DFT results

| Formula | Space group | Case | Method | Remark | Result |
|---|---|---|---|---|---|
| cubic Cu₃S₄Sb | P-43m, #215 | -3% (110) biaxial strain, out-of-plane dimension fixed | r²SCAN | - | mean nearest-neighbour distance 2.385 angstrom; maximum first-shell bond length around sulfur 2.464 angstrom |
| trigonal Cu₇Pd₂ intermetallic | P-31m, #162 | with the lattice vectors of Ni₇Pd₂ | r²SCAN | - | mean nearest-neighbour distance 2.490 angstrom; average nearest-neighbor distance at the 12-coordinate Cu site 2.544 angstrom |
| monoclinic Cd₅SeSnTe₅ | Cm, #8 | with the lattice vectors of SnGe₅SeTe₅ | r²SCAN | - | mean nearest-neighbour distance 2.984 angstrom; average nearest-neighbor distance at the 6-coordinate Cd site 3.043 angstrom |
| hexagonal NiPSbZr₂ | P6₃/mmc, #194 | with the lattice vectors of Zr₂NiAsP | r²SCAN | - | mean nearest-neighbour distance 2.527 angstrom; average nearest-neighbor distance at the 6-coordinate Sb site 2.782 angstrom |
| CdCN2 | R-3m | -2.4% biaxial strain in the (0001) plane, other dimensions held | HSE06 | - | mean nearest-neighbour distance 1.503 angstrom; shortest center-to-vertex distance in the N coordination polyhedron 1.222 angstrom; maximum first-shell bond length around nitrogen 1.222 angstrom |
| thortveitite-type zinc pyrovanadate | - | [010]–[100] shear strain: +1.8% | HSE06 | - | mean nearest-neighbour distance 1.747 angstrom; shortest center-to-vertex distance in the O coordination polyhedron 1.657 angstrom; maximum first-shell bond length around oxygen 1.741 angstrom |
| Rb2TeO2F4 | I4/m | -2.25% uniaxial strain along [100], other dimensions held | HSE06 | - | mean nearest-neighbour distance 2.121 angstrom; shortest center-to-vertex distance in the Te coordination polyhedron 1.801 angstrom; maximum first-shell bond length around tellurium 1.932 angstrom |
| tetragonal Na₂PbSe₄Si | I-42m, #121 | with the lattice vectors of Na₂BaSiSe₄ | HSE06 | - | mean nearest-neighbour distance 2.541 angstrom; average nearest-neighbor distance at the 18-coordinate Pb site 3.888 angstrom |
| tetragonal Al₃B₂Sb₅ | I-4m2, #119 | -4.5% (001) biaxial strain, out-of-plane dimension fixed | HSE06 | - | mean nearest-neighbour distance 2.416 angstrom; shortest center-to-vertex distance in the B coordination polyhedron 2.289 angstrom; maximum first-shell bond length around boron 2.298 angstrom |
| hexagonal YB₂ (yttrium diboride) | P6/mmm, #191 | with the lattice vectors of NpB₂ | PBEsol | - | mean nearest-neighbour distance 2.041 angstrom; average nearest-neighbor distance at the 12-coordinate Y site 2.637 angstrom |
| rhombohedral Co₂Fe₃Ni₂ intermetallic | R3m, #160 | with the lattice vectors of Co₂Pd₃Ni₂ | PBEsol | - | mean nearest-neighbour distance 2.554 angstrom; average nearest-neighbor distance at the 12-coordinate Fe site 2.608 angstrom |
| trigonal magnesium beryllium cadmium telluride MgBeCd₂Te₄ | P3m1, #156 | with the lattice vectors of MgBeZn₂Te₄ | PBEsol | - | mean nearest-neighbour distance 2.573 angstrom; average nearest-neighbor distance at the 4-coordinate Cd site 2.686 angstrom |
| Co2In2Cu | R3m | on the lattice of Co2Ag2Cu | PBEsol | - | mean nearest-neighbour distance 2.579 angstrom; average nearest-neighbor distance at the 12-coordinate In site 2.682 angstrom |
| RbBaP | F-43m | on the lattice of KBaP | HSE06 | - | mean nearest-neighbour distance 3.304 angstrom; average nearest-neighbor distance at the 4-coordinate Rb site 3.304 angstrom |
| triclinic Mn₅FePt₂Ni₈ intermetallic | P-1, #2 | -3% (001) biaxial strain, out-of-plane dimension fixed | PBEsol | doubtful | mean nearest-neighbour distance 2.445 angstrom; shortest center-to-vertex distance in the Ni coordination polyhedron 2.432 angstrom; maximum first-shell bond length around nickel 2.674 angstrom |
| tetragonal manganese cobalt silicide MnCoSi | I4mm, #107 | with the lattice vectors of MnCoGe | PBEsol | - | mean nearest-neighbour distance 2.407 angstrom; average nearest-neighbor distance at the 14-coordinate Si site 2.622 angstrom |